Computed values

| compound | theory | remark | energy of dissociation at 0 K [eV] |
|---|---|---|---|
| gas-phase dissociation SiF2(NEt2)⁻ → SiF(NEt2) + F⁻ | ωB97M-V//ωB97X-D3(BJ) | not checked against measurements | 2.90 |
| the gas-phase dissociation IrMe(CO)3⁺ → Ir(CO)3 + CH3⁺ | ωB97M-V//ωB97X-D3(BJ) | not checked against measurements | 4.36 |
| the gas-phase dissociation SiMe(OEt)⁺ → SiMe + OEt⁺ (rearranged) | ωB97M-V//ωB97X-D3(BJ) | not checked against measurements | 3.16 |
| gas-phase elimination of an atomic hydrogen anion from GeH<sub>3</sub>Cl⁻ to leave GeH<sub>2</sub>Cl | ωB97M-V//ωB97X-D3(BJ) | not checked against measurements | 2.88 |